Compound	System	Method	Remark	Initial-state O 1s core-level binding energy shift relative to the O average in the defect-free film [eV]	O 1s binding energy shift in the initial-state approximation, relative to the same atom without the defect [eV]
a-InGaO (In:Ga = 2:1)	O atom (of a hydroxyl; neighbours In at 2.15 Å (which has 5 O), In at 2.20 Å (6 O), In at 2.25 Å (6 O); H at 0.986 Å; 0.99 Å from the defect) at interstitial H (charge +1; as a hydroxyl; nearest metals In at 2.5 Å, In at 2.7 Å, Ga at 2.7 Å, In at 2.7 Å and In at 2.9 Å)	r2SCAN meta-GGA	not checked against measurements; a learned potential made the glass; without the cell's charged background, about 0.2 eV higher per unit of positive charge; with the core hole its sign may differ	1.22	1.88
amorphous Ga2O3	O atom (neighbours Ga at 1.91 Å (which has 5 O), Ga at 1.96 Å (5 O), Ga at 1.99 Å (5 O); 2.78 Å from the defect) at interstitial H (charge -1; as H on metal; nearest metals Ga at 1.5 Å, Ga at 2.5 Å, Ga at 2.8 Å, Ga at 3.0 Å and Ga at 3.2 Å)	r2SCAN meta-GGA	not checked against measurements; a learned potential made the glass; usually not the lowest form at this charge; includes a lasting rearrangement of the glass; without the cell's charged background, about 0.2 eV higher per unit of positive charge; with the core hole its sign may differ	-0.73	-0.89
a-GaZnO (Ga:Zn = 2:1)	O atom (bonded to 2 Ga and 1 Zn; 2.65 Å from the defect) at an O vacancy with one H 4.1 Å away (charge -1; as H on metal; the missing O was bonded to 2 Ga and 1 Zn; the metals nearest to the vacant site are Zn at 1.3 Å, Ga at 1.4 Å, Ga at 2.5 Å, Ga at 3.3 Å and Ga at 3.7 Å)	r2SCAN meta-GGA	not checked against measurements; a learned potential made the glass; metals trap two of the electrons; includes a lasting rearrangement of the glass; without the cell's charged background, about 0.2 eV higher per unit of positive charge; with the core hole its sign may differ	-0.16	-0.23
a-InGaZnO (In:Ga:Zn = 3:2:1)	O atom (bonded to 2 In and 1 Ga; 3.61 Å from the defect) at interstitial H (charge -1; as H on metal; nearest metals Zn at 1.8 Å, In at 1.8 Å, In at 2.7 Å, Zn at 3.3 Å and Zn at 3.3 Å)	r2SCAN meta-GGA	not checked against measurements; a learned potential made the glass; usually not the lowest form at this charge; without the cell's charged background, about 0.2 eV higher per unit of positive charge; with the core hole its sign may differ	-0.85	-0.47
a-InZnO (In:Zn = 1:3)	O atom (bonded to 2 In and 2 Zn; 3.88 Å from the defect) at interstitial H (charge +1; as a hydroxyl; nearest metals Zn at 2.2 Å, Zn at 2.3 Å, Zn at 2.5 Å, Zn at 2.7 Å and Zn at 2.7 Å)	r2SCAN meta-GGA	not checked against measurements; a learned potential made the glass; without the cell's charged background, about 0.2 eV higher per unit of positive charge; with the core hole its sign may differ	-0.05	0.01
amorphous In-Zn oxide (In:Zn = 1:1)	O atom (bonded to 2 In and 2 Zn; 3.20 Å from the defect) at an O vacancy with one H 4.1 Å away (charge -1; as H on metal; the missing O was bonded to 2 In and 2 Zn; the metals nearest to the vacant site are Zn at 1.6 Å, In at 1.8 Å, In at 2.5 Å, In at 3.1 Å and Zn at 3.3 Å)	r2SCAN meta-GGA	not checked against measurements; a learned potential made the glass; metals trap two of the electrons, and in HSE06 such forms are almost never as stable as charge +1; without the cell's charged background, about 0.2 eV higher per unit of positive charge; with the core hole its sign may differ	0.20	-0.01
a-InGaZnO (In:Ga:Zn = 1:4:1)	O atom (bonded to 2 In and 1 Ga; to 1 In and 2 Ga without the defect; 2.34 Å from the defect) at an O vacancy (charge +2; the missing O was bonded to 2 In and 1 Ga; nearest metals In at 2.3 Å, Ga at 2.7 Å, In at 2.8 Å, Ga at 3.1 Å and Ga at 3.3 Å)	r2SCAN meta-GGA	not checked against measurements; a learned potential made the glass; without the cell's charged background, about 0.2 eV higher per unit of positive charge; with the core hole its sign may differ	-0.15	0.15
a-InGaO (In:Ga = 1:1)	O atom (bonded to 2 In and 2 Ga; 3.26 Å from the defect) at an O vacancy (charge +2; the missing O was bonded to 1 In and 3 Ga; nearest metals Ga at 2.2 Å, Ga at 2.3 Å, Ga at 2.3 Å, In at 2.7 Å and Ga at 3.0 Å)	r2SCAN meta-GGA	not checked against measurements; a learned potential made the glass; without the cell's charged background, about 0.2 eV higher per unit of positive charge; with the core hole its sign may differ	0.43	0.29
a-InZnO (In:Zn = 5:1)	O atom (bonded to 3 In; 2.70 Å from the defect) at an O vacancy (charge +2; the missing O was bonded to 3 In; nearest metals In at 2.3 Å, In at 2.4 Å, In at 2.4 Å, In at 3.2 Å and In at 3.5 Å)	r2SCAN meta-GGA	not checked against measurements; a learned potential made the glass; without the cell's charged background, about 0.2 eV higher per unit of positive charge; with the core hole its sign may differ	0.12	0.49
a-GaZnO (Ga:Zn = 5:1)	O atom (of a hydroxyl; neighbours Ga at 1.91 Å (which has 5 O), Ga at 1.95 Å (3 O); H at 1.007 Å; 1.01 Å from the defect) at interstitial H (charge -1; as a hydroxyl; nearest metals Ga at 2.4 Å, Ga at 2.5 Å, Ga at 2.6 Å, Ga at 2.6 Å and Ga at 2.9 Å)	r2SCAN meta-GGA	not checked against measurements; a learned potential made the glass; metals trap two of the electrons; includes a lasting rearrangement of the glass; without the cell's charged background, about 0.2 eV higher per unit of positive charge; with the core hole its sign may differ	0.55	0.55
a-InGaZnO (In:Ga:Zn = 1:3:6)	O atom (bonded to 2 Ga and 1 Zn; 3.23 Å from the defect) at an O vacancy (charge +2; the missing O was bonded to 2 Ga and 2 Zn; nearest metals Zn at 2.1 Å, Ga at 2.5 Å, Zn at 2.5 Å, Ga at 3.3 Å and Ga at 3.3 Å)	r2SCAN meta-GGA	not checked against measurements; a learned potential made the glass; includes a lasting rearrangement of the glass; without the cell's charged background, about 0.2 eV higher per unit of positive charge; with the core hole its sign may differ	0.33	-0.17
a-InGaZnO (In:Ga:Zn = 1:2:1)	O atom (bonded to 1 In, 2 Ga and 1 Zn; 3.69 Å from the defect) at an O vacancy (charge 0; the missing O was bonded to 2 Ga and 1 Zn; nearest metals Ga at 1.6 Å, Ga at 1.9 Å, Zn at 2.6 Å, Ga at 3.0 Å and Ga at 3.1 Å)	r2SCAN meta-GGA	not checked against measurements; a learned potential made the glass; with the core hole its sign may differ	0.27	0.05
a-InGaO (In:Ga = 3:1)	O atom (bonded to 3 In and 1 Ga; 2.84 Å from the defect) at an O vacancy (charge 0; the missing O was bonded to 3 In and 1 Ga; nearest metals In at 1.7 Å, In at 2.0 Å, Ga at 2.4 Å, In at 2.7 Å and In at 3.6 Å)	r2SCAN meta-GGA	not checked against measurements; a learned potential made the glass; with the core hole its sign may differ	0.55	0.20
glassy In₂O₃	O atom (bonded to 3 In; 3.21 Å from the defect) at an O vacancy with one H 3.3 Å away (charge -1; as H on metal; the missing O was bonded to 3 In; the metals nearest to the vacant site are In at 1.4 Å, In at 1.9 Å, In at 2.3 Å, In at 3.1 Å and In at 3.8 Å)	r2SCAN meta-GGA	not checked against measurements; a learned potential made the glass; metals trap two of the electrons, and in HSE06 such forms are almost never as stable as charge +1; without the cell's charged background, about 0.2 eV higher per unit of positive charge; with the core hole its sign may differ	-0.10	-0.05
a-InGaZnO (In:Ga:Zn = 2:1:3)	O atom (bonded to 1 In, 1 Ga and 1 Zn; 2.69 Å from the defect) at interstitial H (charge -1; as H on metal; nearest metals Zn at 1.7 Å, Zn at 1.9 Å, Zn at 2.5 Å, Zn at 2.8 Å and Zn at 3.1 Å)	r2SCAN meta-GGA	not checked against measurements; a learned potential made the glass; usually not the lowest form at this charge; includes a lasting rearrangement of the glass; without the cell's charged background, about 0.2 eV higher per unit of positive charge; with the core hole its sign may differ	-0.12	-0.17
a-InGaO (In:Ga = 1:2)	O atom (bonded to 3 Ga; 2.96 Å from the defect) at interstitial H (charge -1; as a hydroxyl; nearest metals Ga at 2.4 Å, In at 2.8 Å, Ga at 2.9 Å, Ga at 3.1 Å and Ga at 3.4 Å)	r2SCAN meta-GGA	not checked against measurements; a learned potential made the glass; metals trap two of the electrons, and in HSE06 such forms are almost never as stable as charge +1; without the cell's charged background, about 0.2 eV higher per unit of positive charge; with the core hole its sign may differ	-0.11	0.15